Simulation summary

PBEsol predicts that C4 Si2 Ti1 W1 in No. 156 (remark: without LO-TO splitting) has a highest zone-center phonon of 843 cm-1.
rVV10 gives Nb2 Pd1 S4 Se2 in No. 12 (remark: without LO-TO splitting) a highest zone-center phonon of 357 cm-1.
PET-OMat-S (machine-learned potential) gives ordered W1.5Mo0.5Cr in No. 123 (remark: without LO-TO splitting) a highest zone-center phonon of 309 cm-1.
MACE-MPA-0 (machine-learned potential) gives Pb7 S2 Se2 Te3 in No. 2 (remark: without LO-TO splitting) a highest zone-center phonon of 190 cm-1.
PBEsol gives Ag1 Co3 Nb2 in No. 40 (remark: without LO-TO splitting) a highest zone-center phonon of 337 cm-1.
PET-OMat-S (machine-learned potential) gives Ir3 Sc2 Y1 in No. 123 (remark: without LO-TO splitting) a highest zone-center phonon of 323 cm-1.
PBEsol predicts that Ca3 Ga2 Ge2 in No. 71 (remark: without LO-TO splitting) has a highest zone-center phonon of 274 cm-1.
PBEsol predicts that Ag1 Al1 Sc1 Zn1 in No. 216 (remark: without LO-TO splitting) has a highest zone-center phonon of 241 cm-1.